First-principles data

Formula  System  Theory  Remark  Result
an O vacancy with added F near the interface of amorphous SiO2 on amorphous InGaZnO4 (model 2)  3.4 Å into the amorphous InGaZnO4 from interface 2  DFT (r2SCAN)  one site in one model; not checked against measurements  binding energy (positive if bound) relative to a free F atom (charge +1 before and after) 5.97 eV; binding energy (positive if bound) relative to a free F atom (Fermi level at the CBM of amorphous InGaZnO4) 5.70 eV
Sn_Ga-F complex near the a-Al2O3/a-InGaZnO4 interface  0.6 Å into the amorphous InGaZnO4 from interface 1  DFT (r2SCAN)  one site in one model; includes a wider rearrangement of the stack; not checked against measurements  binding energy (positive if bound) relative to a free F atom (charge +1 before and after) 1.15 eV